Computed values

formula, system, method, remark, "infrared intensity (per cell, field normal to the surface) [km/mol]"
"OH/H-terminated Si(100)-(2×1) (one of each per dimer, all OH on the same side of the dimer row)", "band of the Hf-O stretch of O bonded to Hf and Si (mixed with the motion of the slab's own bonds; one mode per cell) at the reacting site after the step O-H* + Hf(NEtMe)4 → O-Hf(NEtMe)3* + HNEtMe, simulation cell of 1.2 nm²", PBEsol, not checked against measurements; the product may have lower forms, 6.4